DFT results

CsTeSe$_{3}$ (P2$_{1}$/c, no. 14) by AMSET without the carriers' screening of phonons (r2SCAN's bands fitted to HSE06's, with spin-orbit coupling) -> fraction of hole scattering due to polar phonons in the pure crystal at 300 K 99 %, ratio of the maximum p-type power factor along the best axis to the worst-axis power factor at the same carrier concentration (AMSET, 300 K) 8.0, AMSET best-axis power factor S²σ at optimal hole doping at 300 K 6.2 μW/(cm K²), AMSET-predicted p-type electrical conductivity at a carrier density of 10¹⁹ cm⁻³ and T = 300 K 52 S/cm, hole mobility at p = 10¹⁹ cm⁻³ and 300 K (AMSET) 32 cm²/Vs
HgZn2Se3 (Cc) by AMSET without the carriers' screening of phonons (r2SCAN's bands fitted to HSE06's, with spin-orbit coupling) -> fraction of hole scattering due to polar phonons in the pure crystal at 300 K 97 %, ratio of the maximum p-type power factor along the best axis to the worst-axis power factor at the same carrier concentration (AMSET, 300 K) 1.2, AMSET best-axis power factor S²σ at optimal hole doping at 300 K 6.0 μW/(cm K²), AMSET-predicted p-type electrical conductivity at a carrier density of 10¹⁹ cm⁻³ and T = 300 K 35 S/cm, hole mobility at p = 10¹⁹ cm⁻³ and 300 K (AMSET) 22 cm²/Vs